Simulation summary

r2SCAN+rVV10 run on amorphous SiBCN with 8% H (modelled as Si28B24N54C8H10), reaction B-N + H2O → B-OH + H-N of one molecule with one B-N bond, at one 1.43 Å bond picked as typical, with the attacked B bonded to 3 N, and the leaving N to 3 B at angles of 111° and 123° to the bond (remark: this method missed its lab check on reaction energies; the glass is a bond-switching model; this glass's gap and easiest reactions may be those of defects; the attacked bond doesn't fully break) finished: Gibbs free energy of reaction at 25 °C with each gas at 1 bar = 0.82 eV, Gibbs free energy of reaction at 400 °C with each gas at 1 bar = 1.46 eV, Gibbs free energy of reaction at 900 °C with each gas at 1 bar = 2.28 eV
ωB97M-V//ωB97X-D3(BJ) run on gaseous Cu(dmap)2, name: bis(1-dimethylamino-2-propoxo)copper (remark: not checked against measurements) finished: adiabatic ionisation energy = 6.72 eV, AEA with rearrangement upon electron attachment = 0.94 eV
PBEsol ΔSCF on HSE06 geometries run on amorphous Al2O3 on β-Ga2O3(-201), Al atom (bonded to 6 O at 1.83 to 2.06 Å; 2.2 Å into the amorphous Al2O3 from the interface) in a stack (remark: atoms' shifts narrowly missed their lab check; one small model of the interface; the glass has partly ordered; the frozen core made Al's shifts 12% off in test molecules) finished: Al 2p chemical shift from the average binding energy in the bulk-like region of the amorphous Al₂O₃ = -0.26 eV, initial-state contribution to the Al 2p core-level shift relative to the mean line inside the amorphous Al₂O₃ = -0.10 eV, final-state (relaxation) component of the Al 2p chemical shift referenced to the mean peak position inside the amorphous Al₂O₃ = -0.16 eV
HISS run on N_O in amorphous In-Ga-Zn-O (In:Ga:Zn = 10:1:1), at an O site originally bonded to Ga at 1.84 Å, In at 2.04 Å, In at 2.14 Å, Fermi level at the conduction band minimum, against ½N2 and ½O2 (remark: a learned potential made the glass; not checked against measurements, and a related check on crystals missed; a single hole may be bound too weakly; one site in one model) finished: formation energy of the defect in the 0 charge state = 4.77 eV